Q: What does PBEsol give for YAc₃Sb₂ (space group P4̄m2, No. 115)?
A: The ρ_calc is 8.17 g/cm³ and the N(EF) is 0.95 per eV per atom.

Task: estimate the r2SCAN+rVV10 result for K2Au2S3 (space group Cmcm).
Answer: ρ_calc 5.14 g/cm³ and atomization energy per atom 3.39 eV/atom

Q: What does r2SCAN give for BiGaO₃ (space group Cm, No. 8)?
A: The ρ_calc is 8.33 g/cm³, the formation energy ΔEcp relative to the most competing phases is 28 meV atom⁻¹ and the atomization energy per atom is 4.40 eV/atom.

Task: estimate the r2SCAN+rVV10 result for Cs₃Lu₃Hf₂S₁₀ (space group Cm, No. 8).
Answer: ρ_calc 5.14 g/cm³, formation energy ΔEcp relative to the most competing phases -30 meV atom⁻¹ and atomization energy per atom 5.41 eV/atom

Task: estimate the r2SCAN result for Cs₂IrReO₈ (space group I4̄2m, No. 121).
Answer: ρ_calc 4.85 g/cm³, formation energy ΔEcp relative to the most competing phases 70 meV atom⁻¹ and atomization energy per atom 4.69 eV/atom

Q: What does r2SCAN+rVV10 give for KBaAs (space group F4̄3m, No. 216)?
A: The ρ_calc is 3.58 g/cm³, the formation energy ΔEcp relative to the most competing phases is 44 meV atom⁻¹ and the atomization energy per atom is 3.04 eV/atom.

Q: What does r2SCAN give for Na2ZnTiO4 (space group Pc)?
A: The ρ_calc is 3.38 g/cm³, the formation energy ΔEcp relative to the most competing phases is 15 meV atom⁻¹ and the atomization energy per atom is 4.85 eV/atom.

Q: What does r2SCAN give for Rb₂Sr₂W₃O₁₂ (space group R3̄, No. 148)?
A: The ρ_calc is 7.27 g/cm³, the formation energy ΔEcp relative to the most competing phases is 132 meV atom⁻¹ and the atomization energy per atom is 5.88 eV/atom.

Q: What does r2SCAN+rVV10 give for Ti(SCN)2Cl2 (space group P-1)?
A: The ρ_calc is 2.19 g/cm³, the formation energy ΔEcp relative to the most competing phases is 226 meV atom⁻¹ and the atomization energy per atom is 4.87 eV/atom.

Q: What does r2SCAN+rVV10 give for ThNiAsPo₂ (space group Cmcm, No. 63)?
A: The ρ_calc is 10.12 g/cm³, the atomization energy per atom is 4.55 eV/atom and the N(EF) is 0.256 per eV per atom.

Task: estimate the r2SCAN result for Na₂MgSn₅ (space group I4̄2d, No. 122).
Answer: ρ_calc 4.56 g/cm³ and atomization energy per atom 2.71 eV/atom

In experiments on PbP2O6 (amorphous), the density is 5 g/cm³ (melt-quenched glass).
Q: What does r2SCAN give for PbP₂O₆ (space group C2, No. 5)?
A: The ρ_calc is 4.24 g/cm³, the formation energy ΔEcp relative to the most competing phases is 40 meV atom⁻¹ and the atomization energy per atom is 5.11 eV/atom.

Q: What does r2SCAN give for ThTc₃C (space group Pm3̄m, No. 221)?
A: The ρ_calc is 11.67 g/cm³, the atomization energy per atom is 6.52 eV/atom and the N(EF) is 0.849 per eV per atom.

Q: What does r2SCAN+rVV10 give for K6HgTe4 (space group P63mc)?
A: The ρ_calc is 3.65 g/cm³, the formation energy ΔEcp relative to the most competing phases is -27 meV atom⁻¹ and the atomization energy per atom is 2.57 eV/atom.

Q: What does r2SCAN+rVV10 give for Na₄HgSb₂ (space group R3̄m, No. 166)?
A: The ρ_calc is 3.85 g/cm³, the formation energy ΔEcp relative to the most competing phases is 24 meV atom⁻¹ and the atomization energy per atom is 2.00 eV/atom.

As measured, PaO2 (Fm-3m) has a density of 10.45 g/cm³ (298 K).
Q: What does r2SCAN give for protactinium dioxide (PaO₂) (space group Fm3̄m, No. 225)?
A: The ρ_calc is 10.87 g/cm³, the atomization energy per atom is 7.85 eV/atom and the N(EF) is 0.649 per eV per atom.

Q: What does r2SCAN+rVV10 give for NaAuBi (space group F4̄3m, No. 216)?
A: The ρ_calc is 9.39 g/cm³, the formation energy ΔEcp relative to the most competing phases is 25 meV atom⁻¹, the atomization energy per atom is 2.77 eV/atom and the N(EF) is 0.44 per eV per atom.

When ZrP2 (Pnma) is measured, the density is 5.098 g/cm³ (X-ray).
Task: estimate the r2SCAN result for zirconium diphosphide (ZrP₂) (space group Pnma, No. 62).
Answer: ρ_calc 5.03 g/cm³, atomization energy per atom 5.24 eV/atom and N(EF) 0.13 per eV per atom

Task: estimate the r2SCAN result for Sm2Au2Cd (space group P4/mbm).
Answer: ρ_calc 10.98 g/cm³, formation energy ΔEcp relative to the most competing phases 2 meV atom⁻¹ and N(EF) 0.75 per eV per atom

Q: What does r2SCAN give for NaInTi₂O₂ (space group P6̄m2, No. 187)?
A: The ρ_calc is 5.39 g/cm³, the formation energy ΔEcp relative to the most competing phases is 135 meV atom⁻¹ and the N(EF) is 0.65 per eV per atom.

Q: What does optB86b-vdW give for Sr4Bi2Te3I2 (space group R-3m)?
A: The ρ_calc is 5.43 g/cm³ and the formation energy ΔEcp relative to the most competing phases is 45 meV atom⁻¹.

Q: What does r2SCAN give for LiV₃N₄ (space group Cmmm, No. 65)?
A: The ρ_calc is 5.29 g/cm³, the atomization energy per atom is 5.52 eV/atom and the N(EF) is 0.36 per eV per atom.

As measured, Pb(OH)2 (phase not stated) has a density of 5.69 g/cm³.
Q: What does r2SCAN+rVV10 give for lead hydroxide (Pb(OH)₂) (space group C2/c, No. 15)?
A: The ρ_calc is 6.68 g/cm³ and the atomization energy per atom is 3.84 eV/atom.

Task: estimate the r2SCAN result for Th₃Be₂Si₃F (space group P6̄2m, No. 189).
Answer: ρ_calc 7.52 g/cm³, atomization energy per atom 5.58 eV/atom and N(EF) 0.435 per eV per atom

Task: estimate the r2SCAN result for La₄UReRu (space group Cc, No. 9).
Answer: ρ_calc 8.91 g/cm³, atomization energy per atom 5.11 eV/atom and N(EF) 1.112 per eV per atom

Q: What does r2SCAN give for NaLiBi2 (space group P4/mmm)?
A: The ρ_calc is 7.12 g/cm³, the formation energy ΔEcp relative to the most competing phases is 12 meV atom⁻¹ and the N(EF) is 0.33 per eV per atom.

Task: estimate the r2SCAN result for Ti₆RuAs (space group Pm3̄, No. 200).
Answer: ρ_calc 6.11 g/cm³, formation energy ΔEcp relative to the most competing phases 155 meV atom⁻¹, atomization energy per atom 5.09 eV/atom and N(EF) 1.28 per eV per atom

Q: What does r2SCAN give for Sn3W8Se19 (space group P3)?
A: The ρ_calc is 7.38 g/cm³, the formation energy ΔEcp relative to the most competing phases is 23 meV atom⁻¹ and the atomization energy per atom is 4.61 eV/atom.

Task: estimate the r2SCAN+rVV10 result for Zr₂MoO₆F₂ (space group Cmm2, No. 35).
Answer: ρ_calc 4.76 g/cm³, formation energy ΔEcp relative to the most competing phases 40 meV atom⁻¹ and atomization energy per atom 6.56 eV/atom

Task: estimate the r2SCAN result for Ba₃SrB₈S₁₆ (space group P222, No. 16).
Answer: ρ_calc 3.09 g/cm³, formation energy ΔEcp relative to the most competing phases 24 meV atom⁻¹ and atomization energy per atom 4.86 eV/atom

Q: What does r2SCAN give for L12-ordered CuAu₃?
A: The ρ_calc is 16.78 g/cm³, the formation energy ΔEcp relative to the most competing phases is 16 meV atom⁻¹ and the N(EF) is 0.25 per eV per atom.

Q: What does r2SCAN give for Li₃NiIr₃Si (space group R3̄m, No. 166)?
A: The ρ_calc is 12.15 g/cm³, the formation energy ΔEcp relative to the most competing phases is 239 meV atom⁻¹, the atomization energy per atom is 4.67 eV/atom and the N(EF) is 0.72 per eV per atom.